DFT results

According to DD-r²SCAN, Zn on In's site in InGaZnO4 in P2/m (with its cations ordered, in its lowest form at each charge) (remark: the supercell may bias an open shell's anisotropy; not checked against measurements) has a lowest principal value of the elastic dipole (positive if it expands the crystal) (charge +1, Fermi level at the valence band top) of -6.8 eV, a middle principal value of the elastic dipole (positive if it expands the crystal) (charge +1, Fermi level at the valence band top) of -1.9 eV and a highest principal value of the elastic dipole (positive if it expands the crystal) (charge +1, Fermi level at the valence band top) of 3.1 eV. At the transition-state theory on rev-vdW-DF2//r²SCAN+rVV10 level, the reaction O-H* + SiH4 → O-SiH3* + H2 on NH₂/OH/NH-terminated amorphous Si₂N₂O (1.7, 3.4 and 3.4 groups/nm², respectively) (surface cell area 1.18 nm², p = 10 Pa) (remark: this method missed its lab check on sticking probabilities; its edge-sharing tetrahedra may be unusually reactive; one patch of a glass that a learned potential made; the slab has a lower form) shows a Arrhenius activation energy of the reaction from the adsorbed state (250 °C) of 1.23 eV, a log10 of the rate constant of the reaction from the adsorbed state in s⁻¹ (250 °C) of -0.3, a log10 of the reverse rate constant in s⁻¹ (250 °C) of -6.8 and a log10 of the reaction probability per collision (250 °C) of -13.3. According to HSE06 hybrid DFT, diffusion of interstitial B in 4H-silicon carbide (path: the lowest for long-range travel within one plane, charge +1) (remark: not checked against measurements) has a migration barrier of 1.12 eV, a migration volume (positive if pressure raises the barrier) of 8.2 Å³, a slope of the migration barrier with tensile biaxial strain in the (001) plane of -127 meV/%, a slope of the migration barrier with tensile strain under uniaxial stress along [100] (minimum over orientations) of -86 meV/% and a slope of the migration barrier with tensile strain under uniaxial stress along [100] (maximum over orientations) of -32 meV/%. At the HSE06 hybrid DFT level, the complex formed by a F dopant on an O site and a Hf vacancy (F_{O}–V_{Hf}) in zircon-type hafnium orthosilicate (lowest-energy configuration for each charge state) (remark: not checked against measurements) shows a lowest principal value of the elastic dipole (positive if it expands the crystal) (charge -1, Fermi level at the valence band top) of 0.0 eV, a middle principal value of the elastic dipole (positive if it expands the crystal) (charge -1, Fermi level at the valence band top) of 9.9 eV and a highest principal value of the elastic dipole (positive if it expands the crystal) (charge -1, Fermi level at the valence band top) of 16.6 eV.